Calculated properties

With r2SCAN-L, we obtain for Pt5Rh (space group Cmmm, orthorhombic) (remark: doubtful: it includes the strain energy of another functional's geometry) an enthalpy of formation of 0.00 eV per atom.

With HSE06, we obtain for InIr2Ti (space group I4/mmm, tetragonal) an enthalpy of formation of -0.76 eV per atom.

Calculations on In4La5Sr (space group P4/mmm, tetragonal) with r2SCAN yield an enthalpy of formation of -0.47 eV per atom.

Calculations on Bi2Ca2SSr2 (space group I4/mmm, tetragonal) with r2SCAN+SOC (remark: doubtful: it includes the strain energy of another functional's geometry) yield an enthalpy of formation of -1.48 eV per atom.